Simulation summary

crystal & symmetry & case & functional & theoretical band gap [eV] \\
\hline
AlB4N5 & I-4 & -1.5% [001] uniaxial strain & DD-r2SCANH & 6.08 \\